First-principles data

| crystal | case | method | remark | ⁶⁹Ga isotropic hyperfine coupling [MHz] | axial hyperfine coupling constant b of ⁶⁹Ga (with A∥ = a + 2b) [MHz] |
|---|---|---|---|---|---|
| α-GaN | Ga-on-N antisite (Ga_{N}), charge +1, spin 3/2, about C3v symmetry, nucleus: Ga with 4 Ga at 2.33 to 2.34 Å, part of the defect and with the most spin | DD-PBE0 on HSE06 geometries | the isotropic part lacks core polarization | -121 | 0.13 |